First-principles data

PbBiF5 in P1 / r2SCAN / mean Bader charge on lead atoms 1.63 e / mean Bader charge on bismuth atoms 2.26 e / mean Bader charge on fluorine atoms -0.78 e
Ba3Al2F12 in Pnnm / r2SCAN / mean Bader charge on barium atoms 1.75 e / mean Bader charge on aluminum atoms 2.64 e / mean Bader charge on fluorine atoms -0.88 e
LaPtAuIn in F-43m / r2SCAN / mean Bader charge on lanthanum atoms 1.60 e / mean Bader charge on platinum atoms -1.20 e / mean Bader charge on gold atoms -0.89 e / mean Bader charge on indium atoms 0.49 e
TlCuOsO5 in C2/c / r2SCAN+U / mean Bader charge on thallium atoms 1.12 e / mean Bader charge on copper atoms 1.08 e / mean Bader charge on osmium atoms 2.70 e / mean Bader charge on oxygen atoms -0.98 e
Sr3LaTi2O8 in P1 / r2SCAN+U / mean Bader charge on strontium atoms 1.59 e / mean Bader charge on lanthanum atoms 2.09 e / mean Bader charge on titanium atoms 2.19 e / mean Bader charge on oxygen atoms -1.40 e
CsNa(SH)2 in I4/m / r2SCAN / mean Bader charge on cesium atoms 0.81 e / mean Bader charge on sodium atoms 0.86 e / mean Bader charge on hydrogen atoms -0.07 e / mean Bader charge on sulfur atoms -0.77 e
KAlO2 in Pbca / r2SCAN / mean Bader charge on potassium atoms 0.84 e / mean Bader charge on aluminum atoms 2.56 e / mean Bader charge on oxygen atoms -1.70 e
TiRu7O16 in Immm / r2SCAN / mean Bader charge on titanium atoms 2.35 e / mean Bader charge on ruthenium atoms 1.90 e / mean Bader charge on oxygen atoms -0.98 e
LaMg2Ga6 in Immm / r2SCAN / mean Bader charge on lanthanum atoms 1.47 e / mean Bader charge on magnesium atoms 1.57 e / mean Bader charge on gallium atoms -0.77 e
LaCuZnGe2 in I-4m2 / r2SCAN / mean Bader charge on lanthanum atoms 1.50 e / mean Bader charge on copper atoms -0.17 e / mean Bader charge on zinc atoms 0.12 e / mean Bader charge on germanium atoms -0.73 e
NpTaO6 in C2/m / r2SCAN / mean Bader charge on neptunium atoms 3.05 e / mean Bader charge on tantalum atoms 3.07 e / mean Bader charge on oxygen atoms -1.02 e
Cs2AgCuBr4Cl2 in I4/mmm / r2SCAN+U+rVV10 / mean Bader charge on cesium atoms 0.86 e / mean Bader charge on silver atoms 0.69 e / mean Bader charge on copper atoms 0.75 e / mean Bader charge on bromine atoms -0.48 e / mean Bader charge on chlorine atoms -0.62 e
Fr2PdTe2 in Immm / r2SCAN+rVV10 / mean Bader charge on francium atoms 0.74 e / mean Bader charge on palladium atoms -0.22 e / mean Bader charge on tellurium atoms -0.63 e
Hf2ZrNiPd3As4 in Pm / r2SCAN / mean Bader charge on hafnium atoms 1.74 e / mean Bader charge on zirconium atoms 1.62 e / mean Bader charge on nickel atoms -0.16 e / mean Bader charge on palladium atoms -0.46 e / mean Bader charge on arsenic atoms -0.89 e
La4NiSe3 in P2/c / r2SCAN+rVV10 / mean Bader charge on lanthanum atoms 1.49 e / mean Bader charge on nickel atoms -1.70 e / mean Bader charge on selenium atoms -1.42 e
ScTiAg in P4/nmm / r2SCAN / mean Bader charge on scandium atoms 1.38 e / mean Bader charge on titanium atoms -0.37 e / mean Bader charge on silver atoms -1.01 e
K2AgPuCl8 in P-1 / r2SCAN+U / mean Bader charge on potassium atoms 0.88 e / mean Bader charge on silver atoms 0.85 e / mean Bader charge on plutonium atoms 2.30 e / mean Bader charge on chlorine atoms -0.61 e
Li4Ba3As4 in Immm / r2SCAN / mean Bader charge on lithium atoms 0.86 e / mean Bader charge on barium atoms 1.25 e / mean Bader charge on arsenic atoms -1.81 e
Ba2Ti3Ru4O18 in P2_1/c / r2SCAN / mean Bader charge on barium atoms 1.69 e / mean Bader charge on titanium atoms 2.33 e / mean Bader charge on ruthenium atoms 2.14 e / mean Bader charge on oxygen atoms -1.05 e
Rb2TmBiS4 in P2/m / r2SCAN+rVV10 / mean Bader charge on rubidium atoms 0.80 e / mean Bader charge on thulium atoms 1.99 e / mean Bader charge on bismuth atoms 1.39 e / mean Bader charge on sulfur atoms -1.24 e
Hf4Co3Rh in R-3m / r2SCAN / mean Bader charge on hafnium atoms 1.43 e / mean Bader charge on cobalt atoms -1.25 e / mean Bader charge on rhodium atoms -2.00 e
Zn2GaAl6 in C2/m / r2SCAN / mean Bader charge on zinc atoms -0.46 e / mean Bader charge on gallium atoms -0.76 e / mean Bader charge on aluminum atoms 0.28 e
HgCdTeS in R3m / r2SCAN+rVV10 / mean Bader charge on mercury atoms 0.24 e / mean Bader charge on cadmium atoms 0.88 e / mean Bader charge on tellurium atoms -0.28 e / mean Bader charge on sulfur atoms -0.84 e
Zr2Cr4Co3C3 in C2/c / r2SCAN / mean Bader charge on zirconium atoms 1.74 e / mean Bader charge on chromium atoms 0.88 e / mean Bader charge on cobalt atoms -0.69 e / mean Bader charge on carbon atoms -1.64 e
Mn2Ni in Pnma / r2SCAN / mean Bader charge on manganese atoms 0.37 e / mean Bader charge on nickel atoms -0.75 e
Zr6AlSn in P4/mmm / r2SCAN / mean Bader charge on zirconium atoms 0.49 e / mean Bader charge on aluminum atoms -1.27 e / mean Bader charge on tin atoms -1.65 e
BaNiScSe3 in P-1 / r2SCAN+rVV10 / mean Bader charge on barium atoms 1.42 e / mean Bader charge on nickel atoms 0.31 e / mean Bader charge on scandium atoms 1.79 e / mean Bader charge on selenium atoms -1.17 e
CsRbThCl6 in P-31c / r2SCAN+rVV10 / mean Bader charge on cesium atoms 0.89 e / mean Bader charge on rubidium atoms 0.88 e / mean Bader charge on thorium atoms 2.63 e / mean Bader charge on chlorine atoms -0.73 e
C17H19ClN2Ti in P-1 / r2SCAN+rVV10 / mean Bader charge on nitrogen atoms -1.35 e / mean Bader charge on hydrogen atoms 0.04 e / mean Bader charge on titanium atoms 1.95 e / mean Bader charge on carbon atoms 0.03 e / mean Bader charge on chlorine atoms -0.66 e
V2Te2O7F2 in P-1 / r2SCAN+U+rVV10 / mean Bader charge on vanadium atoms 2.17 e / mean Bader charge on tellurium atoms 2.56 e / mean Bader charge on oxygen atoms -1.13 e / mean Bader charge on fluorine atoms -0.76 e
Y5RuIn4 in P4/mmm / r2SCAN / mean Bader charge on yttrium atoms 1.42 e / mean Bader charge on ruthenium atoms -1.92 e / mean Bader charge on indium atoms -1.30 e
Sr2PdP in P21/m / r2SCAN+rVV10 / mean Bader charge on strontium atoms 1.32 e / mean Bader charge on palladium atoms -1.16 e / mean Bader charge on phosphorus atoms -1.47 e